Calculated properties

When SnZrPb₂O₆ (Amm2) is calculated with MACE-MPA-0 (machine-learned potential), the softest optical mode frequency at q = 0 (negative if unstable) is -65.47 cm-1.

When SiGe (P3m1) ((0001) in-plane biaxial strain of +2.4%) is calculated with GFN1-xTB (tight binding), the softest optical mode frequency at q = 0 (negative if unstable) is 57.78 cm-1.